SCAN run on ZrTiGe2O8 in Immm (remark: doubtful: it includes the strain energy of another functional's geometry) finished: formation energy = -2.67 eV per atom